First-principles data

Ru5Sn7 (space group I4mm) by DFT-r2SCAN -> Ru–Sn nearest-neighbor distance 2.60 Å
tetragonal intermetallic Y<sub>3</sub>ZnGa<sub>2</sub> (space group P4/mmm) by DFT-r2SCAN -> Y–Ga nearest-neighbor distance 3.07 Å, Y–Zn nearest-neighbor distance 3.07 Å
K2BaCaSb2 (space group Pmc21) by r2SCAN+rVV10 -> Ca–Sb nearest-neighbor distance 3.11 Å, Ba–Sb nearest-neighbor distance 3.47 Å, K–Sb nearest-neighbor distance 3.47 Å
orthorhombic intermetallic Ni<sub>14</sub>CuIn (space group Amm2) by DFT-r2SCAN -> smallest nickel–nickel separation d<sub>min</sub> 2.43 Å, Ni–Cu nearest-neighbor distance 2.49 Å, Ni–In nearest-neighbor distance 2.50 Å
tetragonal Zr<sub>4</sub>CuSb<sub>7</sub> (zirconium copper antimonide) (space group P4bm) by DFT-r2SCAN -> Cu–Sb nearest-neighbor distance 2.60 Å, Zr–Sb nearest-neighbor distance 2.96 Å
Sr6Sb3O2 (space group I4/mmm) by r2SCAN+rVV10 -> Sr–O nearest-neighbor distance 2.42 Å, Sr–Sb nearest-neighbor distance 3.36 Å
K3PaTe4 (space group Cmmm) by r2SCAN+rVV10 -> Pa–Te nearest-neighbor distance 2.93 Å, K–Te nearest-neighbor distance 3.39 Å
Hf2NiAl3 (space group R-3m) by DFT-r2SCAN -> Ni–Al nearest-neighbor distance 2.55 Å, Hf–Al nearest-neighbor distance 2.96 Å